DFT results

Task: estimate the DD-r²SCAN result for O_i–Mg_Si in 4H-silicon carbide (lowest formation energy configuration for each q) (remark: not checked against measurements).
Answer: V_rel (q = -1, E_F = VBM) 16.7 Å³, relaxation volume for q = -1, E_F at the CBM 16.2 Å³, rate of change of the formation energy with equibiaxial tensile strain in (001), charge -1, Fermi level at the top of the valence band -321 meV/%, lowest slope of formation energy vs. tensile strain among defect orientations, uniaxial stress along [100], charge -1, Fermi level at the valence band maximum -145 meV/% and formation energy change per unit tensile strain under [100] uniaxial stress, highest value over orientations, q = -1, E_F at the valence band maximum -94 meV/%

Task: estimate the HSE06 result for Sc on Ga's site next to a vacancy of Ga in zinc-blende GaAs [F-43m] (in the lowest form on its migration path) (remark: a rival form or path lies close; the same calculation in r2SCAN missed its lab check).
Answer: V_rel (q = -3, E_F = VBM) -3.0 Å³ and relaxation volume for q = -3, E_F at the CBM -59.2 Å³